Simulation summary

DFT-r2SCAN predicts that an In atom (bonded to 5 O and 1 H; to 5 O without the defect; 2.02 Å from the defect) at interstitial H (charge -1; as H on metal; nearest metals In at 1.9 Å, In at 2.0 Å, Zn at 2.2 Å, Ga at 3.2 Å and Zn at 3.3 Å) in low-density a-InGaZnO4 (ρ = 5.53 g/cm³) (remark: such values missed their lab check, which had only other elements; a learned potential made the glass; usually not the lowest form at this charge) has a quadrupole coupling C_Q of ¹¹⁵In of -166 MHz and a field-gradient asymmetry η of 0.53. LAK on r²SCAN geometries predicts that an In atom (bonded to 6 O; 2.60 Å from the defect) at interstitial H (charge +1; as a hydroxyl; nearest metals Zn at 2.3 Å, Zn at 2.3 Å, In at 2.6 Å, Ga at 2.8 Å and In at 3.0 Å) in a-InGaZnO (In:Ga:Zn = 2:1:1) (remark: such values missed their lab check, which had only other elements; a learned potential made the glass) has a quadrupole coupling C_Q of ¹¹⁵In of -208 MHz. DFT-r2SCAN predicts that an In atom (neighbours O at 2.08, 2.17, 2.24, 2.30 and 2.62 Å; H at 1.81 Å; nearest metal In at 3.21 Å; 1.81 Å from the defect) at an O vacancy holding one H (charge +1; as H on metal; the missing O was bonded to 4 In; nearest metals In at 2.0 Å, In at 2.5 Å, In at 2.6 Å, In at 3.0 Å and In at 3.7 Å) in amorphous In2O3 (remark: such values missed their lab check, which had only other elements; a learned potential made the glass) has a quadrupole coupling C_Q of ¹¹⁵In of 271 MHz and a field-gradient asymmetry η of 0.67. r²SCAN with semicore states predicts that an In atom (bonded to 6 O at 2.13 to 2.36 Å) in amorphous In-Zn mixed oxide with a molar In-to-Zn ratio of 1:1 (defect-free, melt-quenched sample 2) (remark: such values missed their lab check, which had only other elements; a learned potential made the glass) has a quadrupole coupling C_Q of ¹¹⁵In of -222 MHz.